Simulation summary

CdMnSSe (Pmm2)
functional: DFT (PBEsol)
calculated energy band gap: 0.00 eV